compound  symmetry  case  theory  theoretical band gap Eg [eV]
trigonal ordered Mg0.5Zn0.5Te  #156  (11-20) slab, 13.4 Å film  DFT (PBEsol)  1.8